Compound; Symmetry; Functional; r²SCAN linear thermal expansion coefficient αc at 300 K [ppm/°C]
Sc2MoSi2; P4/mbm; r2SCAN, quasi-harmonic to first order; 10.5
ScWMo2; P4/nmm; r2SCAN, quasi-harmonic to first order; 6.6
Ba3Y2O6; R-3c; r2SCAN, quasi-harmonic to first order; 9.1
Ga2SiS2; P-3m1; r2SCAN+D4, quasi-harmonic to first order; 11.0